First-principles data

An O atom (neighbours Ga at 1.80 Å (which has 4 O), Zn at 1.91 Å (4 O), In at 2.10 Å (5 O)) in InGaZnO4 in a low-density amorphous state at 4.75 g/cm³ (defect-free, quenched sample 2, 1 eV broadening, energy scale calibrated to ZnO's measured peak) was studied in r2SCAN with a full core hole (remark: such values missed their lab check; a learned potential made the glass), where its onset of the O K-edge absorption (where the cross-section reaches 0.25 Mb) equals 531.89 eV, its centroid of the O K-edge absorption (over 528 to 548 eV) equals 538.71 eV, its peak energy of the O K-edge absorption (1st of 3 peaks) equals 533.7 eV, its peak energy of the O K-edge absorption (2nd of 3 peaks) equals 535.9 eV and its peak energy of the O K-edge absorption (3rd of 3 peaks) equals 545.1 eV.
Within r2SCAN+rVV10, tricarbonyl(trimethylenemethane)ruthenium adsorbed on a full inhibitor layer of ethanethiol (bound by EtSH → C2H5S* + ½ H2; 6.1 per nm²) on bare Cu(111) (1.48 nm² cell) is found to have a shortest distance from the molecule's O to an inhibitor's H of 2.80 Å, a height of the precursor's Ru above the undisturbed layer's top heavy atom of 4.0 Å and a net Bader charge of the adsorbed molecule of -0.01 e.
an (010)-oriented 180° domain boundary in polar orthorhombic HfO2, space group Pca2_1 (with the tetragonal pattern reversed and the polar layers in register, which is locally Pbca, strained across the polar axis by 0% along a and +1.5% along b) was studied in LDA on r2SCAN+rVV10 geometries (remark: not checked against measurements), where its wall energy equals -25.4 mJ/m² and its barrier for the whole wall to move one step (with oxygen crossing the cation plane) equals 257.4 mJ/m².
the gas-phase dissociative electron attachment e⁻ + SiCl3(dmp) → SiCl3⁻ + dmp (dmp: 3-dimethylaminopropyl) was studied in PBE0-D3(BJ)//ωB97X-D3(BJ) (remark: not checked against measurements), where its thermochemical threshold energy at 0 K equals 0.98 eV.
Within r2SCAN+rVV10//rev-vdW-DF2, MoO(C2H4)F3* → MoOF3* + C2H4* on Mo(110) (remark: the same calculation in rev-vdW-DF2 missed its lab check) is found to have an activation barrier from the adsorbed reactant of 0.19 eV.
the dissociation of Si3H8* into SiH3SiH2* and SiH3* on the Ni/Si-terminated NiSi(111) surface precovered with 2.6 Si atoms per nm² (1.16 nm² cell) was studied in optB88-vdW//rev-vdW-DF2 (remark: not checked against measurements), where its reaction energy (each species adsorbed separately) equals -0.95 eV.
Within PBE0-D3(BJ)//ωB97X-D3(BJ), the gas-phase dissociation NHCl → NCl + H (remark: not checked against measurements) is found to have a bond dissociation energy at 0 K of 3.22 eV.
Within r2SCAN ΔSCF, a Ga atom (neighbours O at 1.80, 1.82, 1.85 and 2.01 Å; nearest metal Zn at 2.87 Å; 2.4 Å from the defect) at interstitial H (charge +1; as a hydroxyl; nearest metals Ga at 2.4 Å, In at 2.6 Å, In at 2.6 Å, Zn at 2.7 Å and Zn at 2.9 Å) in amorphous oxide with a metal composition of In:Ga:Zn = 1:3:6 (remark: not checked against measurements; a learned potential made the glass; without the cell's charged background, about 0.2 eV higher per unit of positive charge) is found to have a core-level Ga 2p binding-energy shift (relative to its element's mean in the defect-free film) of 0.02 eV.
the gas-phase reaction Si(NMe2) → Si + NMe2 was studied in a collision-limit estimate on PBE0-D3(BJ) (remark: not checked against measurements), where its log10 of an upper bound on the high-pressure rate constant in s⁻¹ (200 °C) equals -24.3, its log10 of an upper bound on the high-pressure rate constant in s⁻¹ (300 °C) equals -17.1 and its log10 of an upper bound on the high-pressure rate constant in s⁻¹ (400 °C) equals -12.0.
Within ωB97M-V//r2SCAN+rVV10, the ligand transfer F* + AlCl(CH3)2 → CH3* + AlFCl(CH3), which hands CH3 to a top Ga atom (originally bonded to 5 F) on GaF3(01-12) surface at its five-coordinated site (2.01 nm² cell) (remark: not checked against measurements) is found to have an adsorption energy before reaction (negative if bound) of -2.27 eV, a reaction energy (from the separated reactants to the separated products) of -0.42 eV, a reaction energy (from the separated reactants to the adsorbed products, before desorption) of -2.74 eV and a desorption energy of the gaseous product of 2.31 eV.
interstitial H near the interface of monoclinic HfO2(001) on amorphous SiO2 (0.5 Å into the amorphous SiO2 from interface 1, bonded to 1 O at charge +1, bonded to 2 Hf at charge -1) was studied in r²SCAN (remark: one site in one model; a metastable level in HSE06; the H stays a proton, with its electrons on the stack's own atoms; its depth differs with its charge; the same calculation in HSE06 missed its lab check), where its transition level above valence band of monoclinic HfO2 (0/-1) equals 1.76 eV.
Within optB88-vdW//r2SCAN+rVV10, the reaction O-[C3H9Si]* + Ta(NMe2)5 → O-Ta(NMe2)4* + [C3H9Si]NMe2 (Ta(NMe2)5 = pentakis(dimethylamido)tantalum) at a full inhibitor layer of (dimethylamino)trimethylsilane (bound by SiMe3(NMe2) + H* → SiC3H9* + C2H7N; 2.8 per nm²), less one molecule per cell, on amorphous SiO2 surface bearing 4.1 OH groups per nm² (1.45 nm² cell) (remark: not checked against measurements; a higher saddle may lie on the way; one patch of a glass that a learned potential made; the slab has a lower form) is found to have a transition-state energy (relative to the separated reactants) of 1.93 eV and an activation barrier (from the adsorbed state) of 2.93 eV.